Computed values

Q: What does r2SCAN meta-GGA give for Li2YB2C (space group I4/mmm) (remark: without LO-TO splitting)?
A: The top zone-centre optical mode is 1410 cm^-1.

Task: estimate the GW (G0W0 from PBE) result for 2H-AlN (P = 3 GPa).
Answer: theoretical lowest direct bandgap 5.792 eV
As measured, AlN (wurtzite, P63mc) at ambient pressure has a band gap of 5.9 eV (300 K).

Task: estimate the DFT-LDA result for GaBP2 (space group P-4m2) (remark: doubtful: the gap is so narrow that the bands may be crossed or inverted).
Answer: theoretical lowest direct bandgap 0.560 eV

Q: What does PET-MAD-S 1.6+D3(BJ) (machine-learned potential) give for LiAsCl6 (space group R-3)?
A: The polycrystalline shear modulus in the Voigt-Reuss-Hill approximation is 13.66 GPa, the Young's modulus (Voigt–Reuss–Hill average) is 34.06 GPa, the single-crystal elastic constant C11 is 40.83 GPa, the single-crystal elastic constant C12 is 11.16 GPa, the single-crystal elastic constant C13 is 11.67 GPa and the single-crystal elastic constant C33 is 52.08 GPa.